Calculated properties

crystal & symmetry & functional & remark & B/G ratio & longitudinal speed of sound [km s⁻¹] & transverse wave speed c_T [km s⁻¹] & average speed of sound [km s⁻¹] & θ_D [K] & minimum lattice contribution to the thermal conductivity [W/m·K] \\
\hline
MnTiO₃ (manganese(II) titanate) & C2/m & r2SCAN+U & - & 3.01 & 6.25 & 3.00 & 3.37 & 442 & 1.3 \\
Mg2In3Ga2 & P-1 & r2SCAN & metallic, and in good metals electrons carry most of the heat & 3.02 & 3.54 & 1.70 & 1.91 & 201 & 0.48 \\
AgGa₂Sc & P4/mmm & r2SCAN & metallic, and in good metals electrons carry most of the heat & 1.90 & 4.71 & 2.62 & 2.92 & 335 & 0.82 \\
C8H17NO2 & P21 & r2SCAN+rVV10 & - & 2.03 & 4.65 & 2.54 & 2.83 & 432 & 1.4 \\
CaLa₅Zn₆ & Cmmm & r2SCAN & metallic, and in good metals electrons carry most of the heat & 1.91 & 3.65 & 2.03 & 2.26 & 227 & 0.49 \\
Cd₄Pt₂Sr & P4₂/mnm & r2SCAN & metallic, and in good metals electrons carry most of the heat & 3.38 & 3.35 & 1.54 & 1.74 & 185 & 0.46 \\
Sc4RuPt3 & P4/mmm & r2SCAN & metallic, and in good metals electrons carry most of the heat & 4.13 & 4.40 & 1.88 & 2.12 & 245 & 0.68 \\
FeGaRuO6 & P-31c & r2SCAN+U & metallic, and in good metals electrons carry most of the heat & 2.13 & 7.32 & 3.93 & 4.39 & 602 & 1.8 \\
Ba₂CuS₅Zr & Cmc2₁ & r2SCAN+rVV10 & metallic, and in good metals electrons carry most of the heat & 2.22 & 4.20 & 2.23 & 2.49 & 256 & 0.57 \\
KLi₆O₆Ta & R3̄m & r2SCAN & - & 1.89 & 6.42 & 3.57 & 3.98 & 551 & 1.6 \\
Ir₃Si₇Sr & R3̄c & r2SCAN & metallic, and in good metals electrons carry most of the heat & 1.66 & 6.07 & 3.51 & 3.89 & 464 & 1.2 \\
Cs₂K₂O₅Te & P4₂/mnm & r2SCAN & - & 2.23 & 3.79 & 2.01 & 2.25 & 245 & 0.58 \\
Sr2Rh3PtGe4 & P-4m2 & r2SCAN & metallic, and in good metals electrons carry most of the heat & 4.24 & 4.18 & 1.77 & 2.00 & 224 & 0.61 \\
BiMg₃Pd₁₂ & P4/mmm & r2SCAN & metallic, and in good metals electrons carry most of the heat & 3.38 & 4.41 & 2.03 & 2.29 & 272 & 0.75 \\
La3Rh7Pd2 & R-3m & r2SCAN & metallic, and in good metals electrons carry most of the heat & 3.29 & 4.60 & 2.14 & 2.41 & 273 & 0.71 \\
AlCaCuSr & R3m & r2SCAN+rVV10 & metallic, and in good metals electrons carry most of the heat & 2.88 & 3.47 & 1.69 & 1.90 & 180 & 0.39 \\
CaV₂O₆ (calcium metavanadate) & C2/m & r2SCAN & - & 1.15 & 4.86 & 3.08 & 3.39 & 417 & 1.0 \\
GaMgSc₃ & Cmcm & r2SCAN & metallic, and in good metals electrons carry most of the heat & 1.71 & 5.69 & 3.26 & 3.62 & 389 & 0.88 \\
Y3Pd4P4 & Immm & r2SCAN & metallic, and in good metals electrons carry most of the heat & 3.12 & 4.55 & 2.16 & 2.43 & 279 & 0.74 \\
In₂Se₃ (diindium triselenide) & I4₁md & r2SCAN+rVV10 & - & 1.90 & 2.62 & 1.46 & 1.63 & 151 & 0.30 \\
ordered BaTe₀.₂₅Se₀.₂₅S₀.₅ & P2/m & r2SCAN+rVV10 & - & 1.75 & 3.90 & 2.22 & 2.47 & 222 & 0.43 \\
ordered PtSb₀.₅As₀.₅ & P3m1 & r2SCAN & metallic, and in good metals electrons carry most of the heat & 4.63 & 3.59 & 1.47 & 1.67 & 179 & 0.47 \\
AuLaSi₂ & Cmcm & r2SCAN & metallic, and in good metals electrons carry most of the heat & 1.91 & 4.65 & 2.59 & 2.88 & 314 & 0.73 \\
AgAlCsF₆ & Pnma & r2SCAN & - & 3.50 & 3.71 & 1.69 & 1.90 & 228 & 0.64 \\